Simulation summary

HSEsol run on ordered Cs0.5Na0.5LiTe (#99) finished: computed direct gap E_g,dir = 2.595 eV